When Ni2GeSi in Pmn21 (-2% [100] uniaxial strain) is calculated with GGA-PBE, the maximum distance from Ge to its first-shell neighbors is 2.762 Å and the average Poisson strain is 0.885 %.